Simulation summary

At the DFT-PBE level, intermetallic Fe₂NiSn (#40) shows a total magnetic moment per atom of 1.24 μ_B/atom.